compound & space group & case & method & remark & substitution energy E$_{sub}$ [eV] \\
\hline
Ge$_7$S$_3$SeTe$_3$ & P1 & substitutional aluminum on the germanium site (next to 1 S and 2 Se), substitution level 1/14 & DFT (PBEsol) & - & -0.4 \\
ZnSiO$_3$ & Ibam & substitutional bismuth on the silicon site, substitution level 1/8 & r2SCAN meta-GGA & - & 7.5 \\
TiCu8 & I4/mmm & Pt substituting for Cu (next to 10 Cu and 2 Ti), 1 in 24 & r²SCAN-L & doubtful: it includes the strain energy of another functional's geometry & -1.3 \\
IrSF & R3m & Se substituting for S, 1 in 16 & r²SCAN+rVV10 & - & 0.5 \\
Al$_3$Cu$_3$Ni$_2$ & P$\bar{6}$2m & substitutional indium on the aluminum site, substitution level 1/9 & HSE06 hybrid DFT & - & 1.1 \\
Ga3AlAs4 & P-4m2 & S substituting for As (next to 2 Al and 2 Ga), 1 in 16 & HSE06 hybrid DFT & doubtful: it includes the strain energy of another functional's geometry & 0.7 \\
Ti$_3$SiO & Cmcm & substitutional fluorine on the oxygen site, substitution level 1/6 & r²SCAN+D3(BJ) & - & 2.3 \\
Pt$_2$LaB & P3$_2$12 & substitutional barium on the lanthanum site, substitution level 1/9 & PET-OMAD-S (machine-learned potential) & - & 1.7 \\